1. C12H11NO4 (space group P-1): r2SCAN+rVV10 2p orbital population per N atom (occupied states) 3.1, DOS-weighted average of E − E$_{VBM}$ over occupied N 2p states -5.46 eV
2. Ba3Au4Ga4 (space group Immm): r²SCAN 4p orbital population per Ga atom (occupied states) 2.5, barycentre of the filled part of the Ga 4p band referenced to the Fermi energy -2.49 eV
3. BiFeO3 (space group C2/m): r2SCAN+U 6s orbital population per Bi atom (occupied states) 1.8, DOS-weighted average of E − E$_{VBM}$ over occupied Bi 6s states -8.43 eV, 6p orbital population per Bi atom (occupied states) 1.3, DOS-weighted average of E − E$_{VBM}$ over occupied Bi 6p states -3.62 eV, 3d orbital population per Fe atom (occupied states) 5.7, DOS-weighted average of E − E$_{VBM}$ over occupied Fe 3d states -5.58 eV
4. Hf$_{3}$TiSb$_{2}$ (space group Immm, #71): r²SCAN 5p orbital population per Sb atom (occupied states) 3.6, barycentre of the filled part of the Sb 5p band referenced to the Fermi energy -4.19 eV
5. BiScTaO6 (space group P42nm): r²SCAN 6s orbital population per Bi atom (occupied states) 1.5, barycentre of the filled part of the Bi 6s band referenced to the Fermi energy -8.58 eV, 6p orbital population per Bi atom (occupied states) 1.1, barycentre of the filled part of the Bi 6p band referenced to the Fermi energy -5.00 eV, 3d orbital population per Sc atom (occupied states) 1.1, barycentre of the filled part of the Sc 3d band referenced to the Fermi energy -3.75 eV
6. CaAl2Br8 (space group C2/c): r2SCAN+rVV10 3p orbital population per Al atom (occupied states) 1.6, 4p orbital population per Br atom (occupied states) 5.4, DOS-weighted average of E − E$_{VBM}$ over occupied Br 4p states -1.46 eV
7. Hf2NiPdSn2 (space group Pm): r²SCAN 5d orbital population per Hf atom (occupied states) 3.0, DOS-weighted average of E − E$_{VBM}$ over occupied Hf 5d states -2.36 eV, 3d orbital population per Ni atom (occupied states) 8.8, DOS-weighted average of E − E$_{VBM}$ over occupied Ni 3d states -2.38 eV, 4d orbital population per Pd atom (occupied states) 9.1, DOS-weighted average of E − E$_{VBM}$ over occupied Pd 4d states -4.19 eV
8. TlMgRu$_{2}$O$_{8}$ (space group C2/m, #12): r²SCAN 6s orbital population per Tl atom (occupied states) 1.9, barycentre of the filled part of the Tl 6s band referenced to the Fermi energy -3.71 eV, 6p orbital population per Tl atom (occupied states) 0.4, barycentre of the filled part of the Tl 6p band referenced to the Fermi energy -4.66 eV, 4d orbital population per Ru atom (occupied states) 5.3, barycentre of the filled part of the Ru 4d band referenced to the Fermi energy -6.43 eV